Computed values

With DFT (r2SCAN), we obtain for a Ga atom (bonded to 4 O; 2.38 Å from the defect) at interstitial H (charge +1; as a hydroxyl; nearest metals Ga at 2.4 Å, In at 2.6 Å, In at 2.7 Å, In at 2.8 Å and In at 3.1 Å) in non-crystalline In–Ga–Zn oxide with [In]:[Ga]:[Zn] = 2:1:3 (remark: not checked against measurements; a learned potential made the glass; without the cell's charged background, about 0.2 eV higher per unit of positive charge; with the core hole its sign may differ) a Ga 1s BE shift (initial state only) vs. mean Ga BE of the defect-free film of 0.09 eV and an initial-state Ga 1s core-level binding energy shift relative to the same atom in the defect-free structure of 0.22 eV.
Calculations on a Ga atom (bonded to 4 O; to 5 O without the defect; 3.81 Å from the defect) at an O vacancy (charge 0; the missing O was bonded to 3 Ga; nearest metals Ga at 1.6 Å, Ga at 1.6 Å, Ga at 3.0 Å, Ga at 3.1 Å and Ga at 3.8 Å) in Ga₂O₃ with an amorphous structure with DFT (r2SCAN) (remark: not checked against measurements; a learned potential made the glass; with the core hole its sign may differ) yield a Ga 1s BE shift (initial state only) vs. mean Ga BE of the defect-free film of -0.07 eV and an initial-state Ga 1s core-level binding energy shift relative to the same atom in the defect-free structure of 0.04 eV.
Calculations on a Ga atom (bonded to 4 O; 2.23 Å from the defect) at interstitial H (charge -1; as a hydroxyl; nearest metals Ga at 2.2 Å, Zn at 2.4 Å, In at 2.7 Å, Ga at 2.8 Å and Zn at 2.9 Å) in low-density a-InGaZnO₄ model with ρ = 5.53 g·cm⁻³ with DFT (r2SCAN) (remark: not checked against measurements; a learned potential made the glass; metals trap two of the electrons, and in HSE06 such forms are almost never as stable as charge +1; includes a lasting rearrangement of the glass; without the cell's charged background, about 0.2 eV higher per unit of positive charge; with the core hole its sign may differ) yield a Ga 1s BE shift (initial state only) vs. mean Ga BE of the defect-free film of 0.16 eV and an initial-state Ga 1s core-level binding energy shift relative to the same atom in the defect-free structure of -0.06 eV.
Calculations on a Ga atom (bonded to 4 O; 3.05 Å from the defect) at an O vacancy (charge +2; the missing O was bonded to 2 In and 1 Ga; nearest metals In at 2.1 Å, In at 2.7 Å, Ga at 3.0 Å, Ga at 3.1 Å and Ga at 3.2 Å) in amorphous indium gallium oxide with an atomic In:Ga ratio of 1:1 with DFT (r2SCAN) (remark: not checked against measurements; a learned potential made the glass; includes a lasting rearrangement of the glass; without the cell's charged background, about 0.2 eV higher per unit of positive charge; with the core hole its sign may differ) yield a Ga 1s BE shift (initial state only) vs. mean Ga BE of the defect-free film of 0.17 eV and an initial-state Ga 1s core-level binding energy shift relative to the same atom in the defect-free structure of 0.06 eV.
With DFT (r2SCAN), we obtain for a Ga atom (bonded to 5 O; to 4 O without the defect; 2.53 Å from the defect) at an O vacancy holding one H (charge -1; as H on metal; the missing O was bonded to 3 In; nearest metals In at 2.1 Å, In at 2.1 Å, In at 2.2 Å, Ga at 3.3 Å and In at 3.3 Å) in non-crystalline In–Ga–Zn oxide with [In]:[Ga]:[Zn] = 2:1:2 (remark: not checked against measurements; a learned potential made the glass; metals trap two of the electrons, and in HSE06 such forms are almost never as stable as charge +1; without the cell's charged background, about 0.2 eV higher per unit of positive charge; with the core hole its sign may differ) a Ga 1s BE shift (initial state only) vs. mean Ga BE of the defect-free film of -0.39 eV and an initial-state Ga 1s core-level binding energy shift relative to the same atom in the defect-free structure of -0.51 eV.
With DFT (r2SCAN), we obtain for a Ga atom (bonded to 5 O; 3.75 Å from the defect) at an O vacancy holding one H (charge -1; as H on metal; the missing O was bonded to 1 In, 1 Ga and 1 Zn; nearest metals Ga at 1.7 Å, In at 2.1 Å, Zn at 2.5 Å, Ga at 2.9 Å and Ga at 3.1 Å) in non-crystalline In–Ga–Zn oxide with [In]:[Ga]:[Zn] = 1:2:1 (remark: not checked against measurements; a learned potential made the glass; it may ionize in a larger cell; metals trap two of the electrons, and in HSE06 such forms are almost never as stable as charge +1; without the cell's charged background, about 0.2 eV higher per unit of positive charge; with the core hole its sign may differ) a Ga 1s BE shift (initial state only) vs. mean Ga BE of the defect-free film of -0.20 eV and an initial-state Ga 1s core-level binding energy shift relative to the same atom in the defect-free structure of 0.09 eV.
Calculations on a Ga atom (bonded to 4 O; 3.18 Å from the defect) at an O vacancy (charge 0; the missing O was bonded to 1 In and 2 Ga; nearest metals In at 1.1 Å, Ga at 1.5 Å, Ga at 3.2 Å, Ga at 3.3 Å and Ga at 3.4 Å) in non-crystalline In–Ga–Zn oxide with [In]:[Ga]:[Zn] = 1:4:1 with DFT (r2SCAN) (remark: not checked against measurements; a learned potential made the glass; includes a lasting rearrangement of the glass; with the core hole its sign may differ) yield a Ga 1s BE shift (initial state only) vs. mean Ga BE of the defect-free film of 0.09 eV and an initial-state Ga 1s core-level binding energy shift relative to the same atom in the defect-free structure of 0.09 eV.
With DFT (r2SCAN), we obtain for a Ga atom (bonded to 5 O; to 4 O without the defect; 2.88 Å from the defect) at interstitial H (charge -1; as a hydroxyl; nearest metals Ga at 2.3 Å, Ga at 2.4 Å, Ga at 2.4 Å, Ga at 2.9 Å and Ga at 3.0 Å) in amorphous gallium zinc oxide with an atomic Ga:Zn ratio of 5:1 (remark: not checked against measurements; a learned potential made the glass; metals trap two of the electrons, and in HSE06 such forms are almost never as stable as charge +1; without the cell's charged background, about 0.2 eV higher per unit of positive charge; with the core hole its sign may differ) a Ga 1s BE shift (initial state only) vs. mean Ga BE of the defect-free film of -0.01 eV and an initial-state Ga 1s core-level binding energy shift relative to the same atom in the defect-free structure of -0.14 eV.